DFT results

Within r2SCAN meta-GGA, Sr8Ag3Au2 (Cmmm) is found to have a field gradient Vzz (Au) of -2.19 ×10²¹ V/m², a field gradient's asymmetry (Au) of 0.47, a quadrupole coupling size (Au) of 28.9 MHz and a highest NQR line (Au) of 15.0 MHz.
Within r2SCAN meta-GGA, La2Ir (No. 136) is found to have a field gradient Vzz (La) of 6.17 ×10²¹ V/m², a quadrupole coupling size (La) of 30.7 MHz, a highest NQR line (La) of 6.41 MHz, a field gradient Vzz (Ir) of -17.6 ×10²¹ V/m² and a field gradient's asymmetry (Ir) of 0.75.
YPtAl3 (No. 62) was studied in r2SCAN meta-GGA, where its field gradient Vzz (Pt) equals -6.75 ×10²¹ V/m² and its field gradient's asymmetry (Pt) equals 0.47.
Within r2SCAN meta-GGA, CaIrSb2 (P4/nmm) is found to have a field gradient Vzz (Ir) of -3.95 ×10²¹ V/m² and a field gradient's asymmetry (Ir) of 0.00.